{"compound": "C dangling bond (backed by three Si, a C adatom over a second-layer C) near the interface of SiO2 on the polar faces of 4H-SiC", "system": "0.5 Å into the amorphous SiO2 from interface 1, the Si face, (0001), of 4H-SiC against SiO2, total charge 0, reaction: C• + H2 → C-H + H", "method": "RPBE + transition-state theory with a kT/h prefactor", "remark": "one path at one site in one model; the released atom ends up bonded, not free; the same calculation in HSE06 missed its lab check", "log10(k_f/s⁻¹) with zero-point energy correction at 125 °C": 7.5, "log10(k_f/s⁻¹) with zero-point energy correction at 400 °C": 9.9, "log10 k_r (s⁻¹, ZPE-corrected, T = 125 °C)": -14.2, "log10 k_r (s⁻¹, ZPE-corrected, T = 400 °C)": -2.9}
{"compound": "V_O near the a-SiO₂/a-InGaZnO₄ interface, model 2", "system": "5.4 Å into the amorphous SiO2 from interface 1, total charge 0, reaction: Si-Si + NH3 → Si-NH2 + H-Si", "method": "HISS + transition-state theory with a kT/h prefactor", "remark": "one path at one site in one model; not checked against measurements", "log10(k_f/s⁻¹) with zero-point energy correction at 125 °C": -20.7, "log10(k_f/s⁻¹) with zero-point energy correction at 400 °C": -6.7, "log10 k_r (s⁻¹, ZPE-corrected, T = 125 °C)": -14.1, "log10 k_r (s⁻¹, ZPE-corrected, T = 400 °C)": -2.8}
{"compound": "regular Si–Si bond near the Si(001)/SiO₂ interface", "system": "0.2 Å into the amorphous SiO2 from interface 2, total charge 0, reaction: Si-Si + HF → Si-F + H-Si", "method": "RPBE + transition-state theory with a kT/h prefactor", "remark": "one path at one site in one model; not checked against measurements", "log10(k_f/s⁻¹) with zero-point energy correction at 125 °C": 4.9, "log10(k_f/s⁻¹) with zero-point energy correction at 400 °C": 8.4, "log10 k_r (s⁻¹, ZPE-corrected, T = 125 °C)": -9.9, "log10 k_r (s⁻¹, ZPE-corrected, T = 400 °C)": -0.4}